Crystal, Space group, Case, Method, Ionization potential [eV]
(100) Sr2IrNiO6 surface, I4/m, 10.9 Å slab, r²SCAN, 5.00